| Compound | Space group | Case | Method | Remark | Result |
|---|---|---|---|---|---|
| SnGePCl | Pmn21 | sheet, 2 layers | HSE06@PBE | - | computed minimum direct band gap 1.727 eV |
| Heusler AlMn2V(110) surface | - | slab thickness = 4.1 Å | r²SCAN | doubtful | computed electronic band gap 0.0 eV |